crystal	space group	method	remark	formation energy from the elements [eV atom⁻¹]	lab value
Pd5CaSe	P4/mmm	PBEsol	-	-0.42	-
WMoS2Se2	P3m1	PET-MAD-S 1.6 (machine-learned potential)	doubtful: it includes the strain energy of another functional's geometry	-0.80	-
trigonal Al1 As1 B1 Sb1	P3m1	LDA	-	0.33	-
CuBO2	P21/c	r2SCAN	-	-1.69	-
orthorhombic O8 Pb2 Si1 Sn1	Cmm2	r²SCAN+rVV10	-	-1.64	-
monoclinic Nb1 O8 Ta1 Y2	P2	TPSS	doubtful: it includes the strain energy of another functional's geometry	-3.20	-
trigonal Au2 Cu1 Sn3	P-3m1	PBEsol	doubtful: it includes the strain energy of another functional's geometry	-0.16	-
monoclinic O4 Si1 Zr1	P2	r2SCAN	-	-3.20	O4 Si1 Zr1 (zircon, I41/amd): formation enthalpy -2033.4 kJ/mol (298 K)